ordered Ta0.5Nb0.5S2 in P-6m2 | LDA | D_calc: 6.27 g/cm³ | density of states at the Fermi level: 0.82 per eV per atom
BaSn4P5 in R-3m | r2SCAN | mean atomic volume: 23 Å^3/atom
RbPb2Br5 in I4/mcm | DD-r²SCANH with spin-orbit coupling | DD-r²SCANH E_g(min. direct) − E_g(fundamental): 0.13 eV
TaTeSe in Cm | r²SCAN+rVV10 | formation energy per atom: -0.7 eV atom⁻¹
ScWTcOs in F-43m | phonons alone in r²SCAN, at 300 K | electron mean free path λ (300 K): 44.0 nm
RaBa in Fd-3m | r2SCAN | magnetic moment: 0.0 μ_B/atom
LuAgPo2 in P3m1 | HSE06 | mean atomic volume: 34 Å^3/atom
TlCuI2 in I-4m2 | r²SCAN+rVV10 | D_calc: 6.84 g/cm³ | energy relative to competing phases: 36 meV atom⁻¹ | cohesive energy (E_coh): 2.78 eV atom⁻¹
In2MoS2 in P-3m1 | r²SCAN+rVV10, from the Fermi surface | average unscreened plasma frequency: 4.80 eV
Ca2La3Ge3 in P63/mcm | r²SCAN+rVV10 | magnetic moment: 0.1 μ_B/atom
KBeAs in P4/nmm | a calculation of effective masses (r²SCAN on HSE06's structure, without spin-orbit coupling) | effective hole mass m_h* along the direction of smallest mass: 0.27 mₑ | effective hole mass m_h* along the direction of largest mass: 30.16 mₑ | energy separation to the next band at the valence band maximum: 0.00 eV | smallest splitting between the lowest and next conduction bands near the conduction band minimum: 0.00 eV | smallest energy separation to the next band among states near the valence band maximum: 0.00 eV | larger of the average electron and hole effective masses in r2SCAN: 0.40 mₑ
ordered AgTe1.5Se0.5 in P-3m1 | r²SCAN+rVV10 | mean absorption cross section per unit volume of a small sphere in water at wavelengths from 700 to 1350 nm: 2.4 μm² per μm³ | mean absorption cross section per unit volume of a small sphere in water at wavelengths from 400 to 700 nm: 10.0 μm² per μm³
Cu3Al in I4/mmm, wavelength: 2480, thickness: 10 | r²SCAN, for the best-conducting or the mean polarisation | lowest plasmon excitation energy (polarization-averaged or polarized along the best-conducting direction): 17.93 eV
WTc2Sn in Fm-3m | r2SCAN | electrical resistivity at 300 K: 24 μΩ-cm
CaCl2 in P42/mnm | HSE06 | theoretical E_g (direct): 6.84 eV | D_calc: 2.13 g/cm³ [experiment: CaCl2 (Pnnm): band gap 10.5 eV (single crystal, XPS and quantum yield), density 2.2 g/cm³ (given as relative density)]
NaSi2P5 in Cm | r²SCAN+rVV10 | mean atomic volume: 22 Å^3/atom
BiAs in R3m | r2SCAN | energy width of the hyperbolic regime: 0.00 eV | C* value in CIELAB colour space: 2 | color coordinate L*: 91 | CIE a*: -1 | colour coordinate b*: -2 | integrated solar absorptance A_sol of an optically flat surface: 26 %
TaSeS in Pm | r²SCAN with spin-orbit coupling | r2SCAN mean spin splitting at E_F: 163 meV
β-CsPbBr3 | r²SCAN+rVV10 (remark: without LO-TO splitting) | ω_max(Γ): 158 cm⁻¹
SrSiF6 in Fm-3m | HSE06 | theoretical E_g (direct): 9.31 eV
MgCuIn in P63/mmc | PBEsol | D_calc: 6.28 g/cm³ | density of states at the Fermi level: 0.28 per eV per atom
BiAlTeO6 in P-31c | r2SCAN | average electron effective mass: 0.51 mₑ
CaPtH2 in P4/mmm | r2SCAN | mean atomic volume: 12 Å^3/atom
LaCu6O in Cmcm | r²SCAN+rVV10 | theoretical energy band gap: 0.0 eV
NaMoO2(AsO4) in Pca21 | r2SCAN | hydrostatic piezoelectric strain constant: 0.1 pC/N | minimum principal strain per unit electric field along the polar axis: -0.4 pC/N | max. piezoelectric shear coefficient d_shear: 0.8 pC/N | highest piezoelectric coupling k² for thickness-shear vibration: 0.0 %
LiGaSiO4 in I-4 | HSE06 | magnetic moment: 0.0 μ_B/atom
PbI2 in R3m | r²SCAN+rVV10 | static ε_r: 11 [experiment: PbI2 (P-3m1): static permittivity 20.8]
YZrGe in I4/mmm | r2SCAN | highest magnetic moment on any atom: 0.19 Bohr magnetons | J_s: 0.12 T | magnitude of the spin polarization at the Fermi level: 4 % | ferromagnetic stabilization energy relative to the lowest competing magnetic order: 11.8 meV per magnetic atom
Zr2Nb2MoAl in C2/m | r2SCAN | D_calc: 7.15 g/cm³ | energy relative to competing phases: 67 meV atom⁻¹ | cohesive energy (E_coh): 5.76 eV atom⁻¹ | density of states at the Fermi level: 1.09 per eV per atom
Tc3B4C in P-6m2 | r2SCAN | formation energy per atom: -0.3 eV atom⁻¹
Tl3InMo2O8 in P1 | r²SCAN+rVV10 | formation energy per atom: -1.7 eV atom⁻¹
SrGa2Al2 in I4/mmm, wavelength: 633, thickness: 10 | r²SCAN+rVV10, from the optical spectrum | plasma frequency ω_p of the free electrons: 4.37 eV